Simulation summary

r²SCAN gives Sc3TiN4 (space group Pm-3m) (+3% uniaxial strain along [111], other dimensions held) a DOS near E_F (about ±0.2 eV) of 0.170 states/eV per atom, a strain energy per atom of 14.18 meV per atom and an axial stress under uniaxial loading (tensile positive) of 13.81 GPa.

AM05 predicts that LaAg5 (space group P6/mmm, No. 191) has a density of states at the Fermi level of 0.524 states/eV per atom.

HSE06 gives BaSrZrTiO6 (space group F-43m, No. 216) a computed E_g of 3.9 eV.

PBE gives Mg4GeSiO8 (space group P3m1, No. 156) (under biaxial strain of +1.5% in the (0001) plane) a computed E_g of 3.7 eV.

PET-MAD-S 1.6+D3(BJ) (machine-learned potential) gives BiScN2 (space group C2/m, No. 12) a Hill shear modulus of 99.67 GPa and an E_VRH of 244.7 GPa.

PBE predicts that PbSi2C2Sn (space group P3m1, No. 156) (using the TiSi2C2Sn cell parameters) has a DOS near E_F (about ±0.2 eV) of 0.268 states/eV per atom.

r²SCAN gives Cr5P4I4 (space group P3m1, No. 156) a net spin moment of 1.1 μB per atom.

PBEsol gives K3TaNb2O9 (space group Cmmm, No. 65) (uniaxially strained by -1% along [010]) a lattice parameter along the a axis of 5.664 angstrom, a unit cell dimension b of 16.75 angstrom, a lattice constant c of 3.992 angstrom, a mass density of 5.509 g/cm³, a ⟨d_NN⟩ of 2.149 angstrom and a minimum first-shell coordination distance d_min of Nb of 1.986 angstrom.